{"compound": "diffusion of the interstitial H along the Σ19 (331)[1-10] symmetric tilt grain boundary in diamond-cubic Si", "system": "charge 0", "method": "DFT-HSE06", "remark": "not checked against measurements", "segregation energy with respect to the identical defect in bulk silicon (negative = favourable) [eV]": -0.46}